DFT results

BaPuCl4 in C2/c by HSE06 => calculated min. direct gap 1.49 eV
NaLiZn2H6 in C2/c by r2SCAN => average Bader charge of Na 0.85 e, average Bader charge of Li 0.89 e, average Bader charge of Zn 0.76 e, average Bader charge of H -0.54 e